Computed values

[optB88-vdW//rev-vdW-DF2] reaction Si2H6* + Br* → SiH3SiH2* + HBr* on Si-terminated ZrSi2(021) (axes c < a < b) (remark: not checked against measurements; a pose with a barely broken bond is lower): reaction energy (each species adsorbed separately) = 0.70 eV
[r²SCAN+rVV10] freestanding (001)-oriented ZrO₂ thin film 6 cation layers thick, cut from the ferroelectric orthorhombic Pca2_1 phase, polar axis c, with 1 × (O replaced by 2 F) on each face per 27 Å² cell, faces named by its polarization as cut (remark: not checked against measurements; the film left that phase as it relaxed, and what it became depends on the search; the k-mesh can miss a band edge): ionisation energy (polarization's positive face) = 8.13 eV, ionisation energy (polarization's negative face) = 8.13 eV, electron affinity (polarization's positive face) = 3.91 eV, electron affinity (polarization's negative face) = 3.91 eV, calculated band gap (counting any surface states) = 4.23 eV
[ωB97M-V//ωB97X-D3(BJ)] the gas-phase dissociative ionization e⁻ + toluene → Ph⁺ + CH3 + 2 e⁻: thermochemical threshold energy at 0 K = 12.50 eV
[r²SCAN+rVV10] anatase TiO₂ (100) (bulk I41/amd, free-standing slab, 8 cation layers), in-plane lattice relaxed, with areas as cut, bare (remark: not checked against measurements): spacing between cation layers 1 and 2 (counted from the surface, mean of both faces) = 1.633 Å, spacing between cation layers 2 and 3 (counted from the surface, mean of both faces) = 2.111 Å, spacing between cation layers 3 and 4 (counted from the surface, mean of both faces) = 1.749 Å, spacing between cation layers 4 and 5 (counted from the surface, mean of both faces) = 2.035 Å
[CCSD(T)//ωB97X-D3(BJ)] the gas-phase dissociative ionization e⁻ + BN → N⁺ + B + 2 e⁻, parent molecule: boron mononitride (remark: not checked against measurements): thermochemical threshold energy at 0 K = 18.83 eV
[r2SCAN meta-GGA] single F atom inserted into amorphous TaN, mean over cells, at the most stable site (remark: a learned potential made the glass): distance from F to the nearest host atom = 2.14 Å, coordination number of F = 3.3
[HSE06 ΔSCF on r²SCAN+rVV10 geometries] hydroxylated monoclinic HfO₂(-111) surface (2.3 terminal OH/nm², 2.3 bridging OH/nm²), surface Hf atom (bonded to 7 O; 1.9 Å below the surface's top heavy atom; one of 3 alike) (remark: its lab check passed, but had no case like this; its calibration, in a metal, may not carry over; less sure for a transition metal in a compound): core-level Hf 4f7/2 binding energy (from the vacuum level, calibrated to one measured line) = 21.26 eV
[DFT-LDA] Al-doped m-HfO₂ (P21/c), 6.25 cat% Al, with 1.56% compensating O vacancies, clamped to the polar phase's (001) plane at 0% biaxial strain, in its own lowest orientation, one quasi-random Hf30Al2O63 cell (remark: not checked against measurements): shortest edge of the pseudocubic cell = 4.959 Å, middle edge of the pseudocubic cell = 5.167 Å, longest edge of the pseudocubic cell = 5.200 Å
[GGA-PBEsol] rocksalt TiN, substitutional aluminum impurity at the titanium site (remark: not checked against measurements): change in formation energy at a hydrostatic volume change of -1.5% = -46 meV, change in formation energy at a hydrostatic volume change of +1.5% = 42 meV, change in formation energy at -2% biaxial strain in the (001) plane = -124 meV, change in formation energy at +2% biaxial strain in the (001) plane = 66 meV, change in formation energy at -1% strain under uniaxial stress along [100] = -23 meV, change in formation energy at +1% strain under uniaxial stress along [100] = 16 meV
[r²SCAN+rVV10] Ge(100)-(2×1), with one H on each dimer atom, band of the C-H stretch of CH2 bonded to C and N (mixed with the symmetric C-H stretch of CH3 bonded to N; antisymmetric C-H stretch of CH2 bonded to C and N; the lower in wavenumber of 2 such; one mode per cell) at the reacting site after the step Ge-H* + Hf(NEtMe)4 → Ge-Hf(NEtMe)3* + HNEtMe, 1.3 nm² cell (remark: the product may have lower forms): mean length of the stretching bonds = 1.102 Å, Cartesian force constant between the bond's two atoms (along the bond) = 27.3 eV/Å², share of the named motion in the band = 59 %
[HSE06 ΔSCF on r²SCAN+rVV10 geometries] amorphous SiO2 with 4.1 OH per nm², C atom (in a molecule with no bond to the surface; bonded to H, C and N; one of 2 alike) of intact adsorbed imidazole, coverage 0.69 per nm² (remark: not checked against measurements; one small patch, and a learned potential made the glass; the surface is metastable, as it has a lower form): core-level C 1s binding-energy shift (relative to C bonded to H, C and N in gaseous imidazole, 1.37 and 1.37 Å from its heavy neighbours) = -0.08 eV
[HSE06 hybrid DFT] C on O's site in a stack of amorphous SiO2 between Mo(110) electrodes with 1.8 more O per nm², 1.4 Å from the electrode's outer plane at interface 1, at a site bonded to 2 Mo + 1 Si, 8.9×10¹³ per cm² (remark: one site in one model): number of Bader electrons that the electrode gains from the defect = -0.38, Bader charge of the C atom = -1.83 e
[transition-state theory on ωB97M-V//r²SCAN+rVV10] hydroxylated (0001) surface of α-Al₂O₃ with a bridging OH density of 15.3 nm⁻², reaction O-H* + Si(nPr)Cl3 → O-Si(nPr)Cl2* + HCl (first ligand exchange), 1.37 nm² cell (remark: r2SCAN+rVV10 missed its lab check on barriers): log10 of the rate constant of crossing the barrier in s⁻¹ (from the adsorbed state, 100 °C) = -5.1, log10 of the rate constant of crossing the barrier in s⁻¹ (from the adsorbed state, 200 °C) = -1.6, log10 of the rate constant of crossing the barrier in s⁻¹ (from the adsorbed state, 300 °C) = 0.7, log10 of the rate constant of crossing the barrier in s⁻¹ (from the adsorbed state, 400 °C) = 2.3
[r2SCAN meta-GGA] InAl₇N₈ (space group Cm, No. 8), nickel at an interstitial site, an ordered alloy (remark: a lower state may be missing): unpaired electrons (charge +2) = 2, unpaired electrons (charge +1) = 1, unpaired electrons (charge 0) = 0.0, local moment on the Ni atom (charge +2, in its PAW sphere) = 1.41 μB, local moment on the Ni atom (charge +1, in its PAW sphere) = 0.82 μB
[r²SCAN+rVV10] bare RuAl(110) surface, Si atom (in CH3Si; bonded to C, and to 2 Ru and Al of the surface) of reacted SiMeCl3 (split into CH3Si (on Al and Ru) and 3 × Cl (on Al and Ru)), coverage 1.00 per nm² (remark: other products may be lower): bond length Si-C = 1.86 Å, bond length Si-Ru (to the surface) = 2.26 Å, bond length Si-Al (to the surface) = 2.65 Å, height above the adsorbate-free surface's top heavy atom = 1.8 Å
[HSE06 hybrid DFT] bixbyite Y₂O₃, substitutional palladium impurity at the yttrium site, on the 8a site with 6 O neighbours at a mean 2.28 Å: distance from the Pd atom to its nearest neighbour, O (charge -3) = 2.09 Å, displacement of the Pd atom from the lattice site (charge -3) = 1.29 Å